Computed values

Formula  Space group  System  Theory  Remark  Result
cobalt  P63/mmc  (0001) cleavage through a layer of substitutional Al on Co sites, 4.78 Al per nm² or 1 per 4 primitive cells of the plane, neutral cell, cut between atomic planes 1.98 Å apart  PBEsol  -  maximum atomic moment m_max at a rigid cleavage opening of 2.2 Å 1.77 μB; max. atomic magnetic moment (rigid cleavage, fully separated) 1.77 μB
gaseous BI2  -  name: boron diiodide  CCSD(T)//ωB97X-D3(BJ)  not checked against measurements; spin-contaminated  EA_vert 1.01 eV